Calculations on a (001)-oriented surface of lithium rhenate(VII) (P-1) (terminated by 3 O over Li) with r2SCAN yield an E_surf of 0.2 J/m².
With PBE0, we obtain for the Al–Si complex (AlZn–SiGa) in indium gallium zinc oxide (P2/m) (alloy in an ordered configuration) an association energy (positive if bound) for (Al_{Zn}–Si_{Ga})•• from Al_{Zn}• + Si_{Ga}• of -0.25 eV.
With r2SCAN+rVV10, we obtain for zinc-blende indium(III) arsenide (F-43m) a formation energy per atom of -0.4 eV/atom. In the lab, InAs (F-43m) shows a formation enthalpy of -57.74 kJ/mol (298 K).
With r2SCAN+rVV10 with HSE06 band edges, we obtain for interstitial H (H_{i}) in r-boron monosulfide a (1+/0) donor level above the valence band of 1.57 eV, a (1+/0) donor level below the conduction band of 1.39 eV, a (0/1−) acceptor level above the valence band of 1.72 eV and a (0/1−) acceptor level below the conduction band of 1.23 eV.
With r2SCAN+rVV10 with HSE06 band edges, we obtain for O vacancy in AuSeO3 (P-1) (site 2i at 0.27 0.66 0.46, in equilibrium with the phases into which the crystal would decompose) (remark: further charges may be stable) a formation energy with the Fermi level at midgap of 0.95 eV.
Calculations on the O self-interstitial (O_{i}) in BaO3Sn2 (C2/c) with r2SCAN with HSE06 band edges (remark: further charges may be stable) yield a (0/2−) transition level above the valence band of 1.24 eV and a (0/2−) transition level below the conduction band of 0.49 eV.
With r2SCAN, we obtain for a (10-10)-oriented surface of Ba3N8O6P6 (P-3) (terminated by P over O) an E_CBM − ESS (lowest unoccupied surface state) of 1.47 eV and a direction-averaged surface stress (tensile positive) of 0.0 N/m.
Calculations on the (100) surface of V4MoSb4 (I4/m) (ending in Sb over V) with r2SCAN yield a Δz of surface Sb (positive away from the slab center) of 0.05 Å.
Calculations on S on O's site in LaCuOS (P4/nmm) (in the growth that favours it most) with r2SCAN with HSE06 band edges yield a formation energy with the Fermi level at midgap of 2.53 eV.
Calculations on the (001) surface of Fe3Pd4 (C2/m) (ending in Pd over Pd and Fe) with r2SCAN yield a direction-averaged surface stress (tensile positive) of 1.5 N/m.
Calculations on interstitial Li (Li_{i}) in vanadia (C2/m) with r2SCAN+rVV10 with HSE06 band edges (remark: further charges may be stable) yield a (1+/0) donor level above the valence band of 2.67 eV and a (1+/0) donor level below the conduction band of 0.47 eV.
With r2SCAN, we obtain for a (0001)-oriented surface of Al3C3Y (P6_3/mmc) (terminated by a half layer of Y over C, from the bulk band edges) an ionization potential (IP) of 2.1 eV.
Calculations on an O vacancy defect (VO) in dicalcium stannate (Pbam) (Wyckoff position 4g (0.23, 0.05, 0), chemical potential limit giving the lowest defect formation energy) with r2SCAN with HSE06 band edges (remark: further charges may be stable) yield a charge-state +2 formation energy (EF at the VB maximum) of -3.79 eV, a charge-state +1 formation energy (EF at the VB maximum) of -1.01 eV and a charge-state 0 formation energy (EF at the VB maximum) of 2.04 eV.
With r2SCAN+rVV10 with HSE06 band edges, we obtain for Cd on Ag's site in Ag2CdSnS4 (I-42m) (in the growth that favours it most) (remark: further charges may be stable) a charge-state +1 formation energy (EF at the VB maximum) of -0.52 eV and a charge-state 0 formation energy (EF at the VB maximum) of 0.77 eV.
With r2SCAN+rVV10 with HSE06 band edges, we obtain for a Ga vacancy defect (VGa) in chalcopyrite silver gallium diselenide (remark: further charges may be stable) an unpaired-electron count n_unp at a net charge of +2 of 1, an unpaired-electron count n_unp at a net charge of -1 of 0.00, an unpaired-electron count n_unp at a net charge of -2 of 1 and an unpaired-electron count n_unp at a net charge of -3 of 0.00.
Calculations on the (20-1) surface of Ge2SeS3 (Cm) (ending in S over Se, from the bulk band edges) with HSE06 yield a conduction band minimum below the vacuum level of 4.2 eV.
Calculations on the (001) surface of ZnInAlO4 (Cmcm) (ending in half a plane of In over O, from the bulk band edges) with r2SCAN yield a conduction band minimum below the vacuum level of 3.7 eV.
With r2SCAN, we obtain for Ba3F2In2O5 (I4/mmm) a hull distance of 10 meV per atom, a crystal binding energy relative to isolated atoms of 5.03 eV/atom and a ρ_calc of 6.29 g/cm³.
Calculations on Si at the Al position (SiAl) in ordered CuAlSe0.5S1.5 (C2) with r2SCAN with HSE06 band edges yield an unpaired-electron count n_unp at a net charge of +1 of 0.00, an unpaired-electron count n_unp at a net charge of 0 of 1 and an unpaired-electron count n_unp at a net charge of -1 of 0.00.
With r2SCAN, we obtain for La5Ti5O17 (Pnnm) a calculated band gap of 0.0 eV.
Calculations on a (112)-oriented surface of Hf3O8Si (I-42m) (terminated by O over O and 2 O, from the bulk band edges) with HSE06 yield an ionization potential (IP) of 8.2 eV.
With r2SCAN+rVV10, we obtain for germanium(II) sulfide (Cmcm) a minimum germanium–sulfur bond distance d_min of 2.35 Å.
With r2SCAN, we obtain for a configurationally random alloy of Zr2Si0.25Ir0.75 (I4/mcm) a formation energy per atom of -0.7 eV/atom.
With HSE06, we obtain for a (110)-oriented surface of B13C2Li (Imma) (terminated by B over B, from the bulk band edges) a conduction band minimum below the vacuum level of 2.8 eV.
With PBE0, we obtain for the Al–Si complex (AlHf–SiHf) in monoclinic hafnium dioxide an association energy (positive if bound) for (Al_{Hf}–Si_{Hf})× from Al_{Hf}× + Si_{Hf}× of 0.99 eV and an association energy (positive if bound) for (Al_{Hf}–Si_{Hf})′ from Al_{Hf}′ + Si_{Hf}× of 0.84 eV.
Calculations on a (110)-oriented surface of tetragonal strontium hafnium oxide (I4/mcm) (terminated by O over Hf2O2, from the bulk band edges) with HSE06 yield a conduction band minimum below the vacuum level of 0.9 eV.
Calculations on a (110)-oriented surface of Cu2GeMgTe4 (I-42m) (terminated by Te over 2 Cu, from the bulk band edges) with r2SCAN+rVV10 yield an ionization potential (IP) of 5.4 eV.
Calculations on interstitial Mo (Mo_{i}) in α-germanium with r2SCAN with HSE06 band edges yield an unpaired-electron count n_unp at a net charge of +1 of 1.
With r2SCAN+rVV10 with HSE06 band edges, we obtain for Mg at the Tb position (MgTb) in CsSe3TbZn (Cmcm) (in the growth limit that most favours this defect) (remark: further charges may be stable) a charge-state +1 formation energy (EF at the VB maximum) of 0.58 eV, a charge-state 0 formation energy (EF at the VB maximum) of 0.57 eV and a charge-state -1 formation energy (EF at the VB maximum) of 1.27 eV.
Calculations on the Hf–H complex (Hf_{Al}–H_{i}) in theta-aluminium oxide (C2/m) with r2SCAN yield a (2+/0) transition level above the valence band of 2.53 eV, a (0/1−) acceptor level above the valence band of 5.28 eV and a (1−/2−) double acceptor level above the valence band of 5.75 eV.
Calculations on Sr vacancy in Sr2RhSbO6 (P21/c) (in the growth that favours it most) with r2SCAN with HSE06 band edges (remark: further charges may be stable) yield a charge-state -2 formation energy (EF at the VB maximum) of 5.34 eV.
With r2SCAN with HSE06 band edges, we obtain for a B vacancy defect (VB) in B12MgSi2 (Pnma) (Wyckoff site 4c, atomic coordinates 0.35, 0.25, 0.35) a ZPL for capture of a valence-band hole (initial charge state -1) of 1.57 eV, a dFC (hole capture, initial charge state -1) of 0.27 eV, a mean phonon energy ħω for hole capture at q = -1 of 58 meV, a HR factor S, lower limit (h⁺ capture, charge state -1) of 4.6, a classical NMP hole-capture barrier (initial charge state -1) of 1.58 eV and an Eem (radiative h⁺ capture, initial charge -1) of 1.30 eV.